First-principles data

amorphous In-Ga mixed oxide with a molar In-to-Ga ratio of 1:2, mean spectrum of 8 random O atoms, defect-free quenched configuration #7, spectral broadening 1 eV, measured ZnO peak used as the energy calibration standard / LAK with a full core hole on r2SCAN geometries (remark: not checked against measurements; a learned potential made the glass) / height of the only peak in the O K-edge absorption cross-section 0.95 Mb
reaction of Ta(CH<sub>3</sub>O)<sub>4</sub>(NH<sub>2</sub>) with NH<sub>3</sub> to form Ta(CH<sub>3</sub>O)<sub>3</sub>(NH<sub>2</sub>)<sub>2</sub> and CH<sub>3</sub>OH in the gas phase / PW6B95-D3(BJ)//ωB97X-D3(BJ) (remark: the same calculation in ωB97M-V missed its lab check on activation energies; the saddle lies below the separated products) / singlet TS enthalpy relative to isolated reactants (T = 298 K) 22.6 kJ/mol
β-phase Si<sub>3</sub>N<sub>4</sub> (10-10) surface with areal densities of 4.5 NH<sub>2</sub>/nm² and 4.5 NH/nm², band of the symmetric N-H stretch of weakly hydrogen-bonded NH2 bonded to Si (one mode per cell) at the reacting site after the step N-H* + HfCl4 → N-HfCl3* + HCl, cell covering 1.3 square nanometres / rev-vdW-DF2 (remark: not checked against measurements; the product may have lower forms) / integrated IR absorption intensity per cell, polarised along the surface normal 2.1 km/mol
rutile (TiO<sub>2</sub>), Pd substituting for Ti (Pd<sub>Ti</sub>), total spin moment of 1 μB in the +1 charge state and 0 μB in the 0 charge state / DD-r2SCAN (remark: the same atoms are lower as another defect; depends on the cell's size; from an extrapolated curve; such barriers missed their lab check, and real ones can be far lower) / Marcus barrier for electron capture in charge state +1 1.09 eV
cation-deficient wurtzite ZnO with 4.17% of cation sites vacant to compensate Sc on 8.33% of cation sites, zero stress, single Zn<sub>42</sub>Sc<sub>4</sub>O<sub>48</sub> SQS, homogeneous polarization switching via the nonpolar h-BN-like phase / DFT (LDA) / ½ΔP on switching, c-axis component 79.0 μC/cm2
α-cristobalite SiO2(101) with 4.9 single silanols per nm², reaction Si-O-H* + SiH(NMe2)3 → Si-O-SiH(NMe2)2* + HNMe2 (next cycle's ligand exchange; following O-H* + SiCl4 → O-SiCl3* + HCl and then O-SiCl3* + H2O → O-SiCl2(OH)* + HCl and then O-SiCl2(OH)* + H2O → O-SiCl(OH)2* + HCl and then O-SiCl(OH)2* + H2O → O-Si(OH)3* + HCl; the grafted Si is bonded to one O of the surface), 1.63 nm² cell / HSE06-D3(BJ)//r2SCAN+rVV10 (remark: not checked against measurements) / energy of adsorption of the unreacted species (exothermic taken as negative) -1.16 eV / E(separated products) − E(separated reactants) -1.02 eV / reaction energy from separated reactants to separated products at the most favorable site found -1.17 eV / reaction energy from isolated reactants to adsorbed products (before desorption) -1.30 eV / E<sub>des</sub> of the gas-phase product 0.28 eV
fourth intermediate in the aqueous cleavage of the Si-O bond of SiF3-OHf(OH)3 (a cluster model of a silicate of Hf) by water (helped by H3PO4), 3 further explicit waters, etchant at 1 mol/L, associative path; at this point: adduct / ωB97M-V/SMD//B3LYP-D4 / Si–O(leaving group) Wiberg bond index 0.42 / charge of the central Si in Knizia's intrinsic atomic orbital scheme 1.94 e / leaving-oxygen IAO charge -0.79 e
beta-Ga<sub>2</sub>O<sub>3</sub> [C2/m, no. 12], C–Li complex (C<sub>O</sub>–Li<sub>Ga</sub>), charge +1, spin 1/2, on the Ga site with 6 O at a mean 2.00 Å and the O site with 4 Ga at a mean 2.01 Å, about Cs symmetry, nucleus: O with 4 Ga at 1.85 to 2.09 Å, 3.87 Å from the atom with the most spin, mean of 2 alike / PBEsol on HSE06 geometries (remark: this charge is never the stable one) / ¹⁷O isotropic hyperfine coupling constant -7.06 MHz / ¹⁷O anisotropic hfi parameter (A∥ − a)/2 -1.28 MHz / oxygen-17 quadrupole coupling constant (QCC) -2.75 MHz / integrated spin magnetization in the atom's Voronoi volume 0.008 electrons